DFT results

- CoRu3Ni4Si4 (Pm): PBEsol density of states N(E) averaged over approximately EF ± 0.4 eV 0.818 states/eV per atom, Voigt–Reuss–Hill shear modulus 93.21 GPa, VRH-averaged elastic modulus E 249.0 GPa, max. Γ phonon freq. (computed cell) 428.3 cm^-1, enthalpy of mixing ΔH_mix from the Pnma end members CoNiSi and RuNiSi 15.72 meV per atom, isotropic Poisson ratio (VRH) 0.336
- CdHgS2 (Pmc21): HSE06 theoretical minimum direct energy gap 1.266 eV
- La2NiTiO6 (P21/c), (010) surface, 5.5 Å film: optPBE-vdW magnetization M 0.20 μB per atom
- H2Cd2O3 (#164), atomically thin sheet, 2 layers: MGGAC theoretical band gap Eg 1.66 eV
- MnYbSb2 (#129), lead atom occupying an antimony lattice site (8-fold site), 1 in 16: r2SCAN maximum site-projected spin moment 4.082 μ_B
- 6R-TaS2, carbon atom occupying a sulfur lattice site (site 3 of 4), 1 in 16: r2SCAN+D3(BJ)+SOC (remark: doubtful: it includes the strain energy of another functional's geometry) energy of substitution 3.34 eV
- (11-20) PdY2As2 surface (#186), 4.2 Å film: r2SCAN electron affinity (EA) 3.54 eV
- Rh2PtIn (P4/mmm), Cd substituting for In, 1 in 8: HSE06 density of states N(E) averaged over approximately EF ± 0.4 eV 0.537 states/eV per atom
- (110) GeTe2 surface (#122), 10.3 Å film: BEEF-vdW theoretical minimum direct energy gap 0.532 eV
- HfWSi (Pnma), (100) surface, 13.8 Å film: PBEsol density of states N(E) averaged over approximately EF ± 0.2 eV 0.515 states/eV per atom
- La2NiO4 (Cmce), Ba substituting for La, 25% Ba: PBEsol+DMFT maximum dynamically screened moment of a d shell in the paramagnetic state 1.716 μ_B, largest equal-time local magnetic moment of any d shell 1.811 μ_B
- GaMn3, thin (10-10)-oriented layer, about 9 Å thick: HSE06 (remark: not the ground state) maximum site-projected spin moment 3.945 μ_B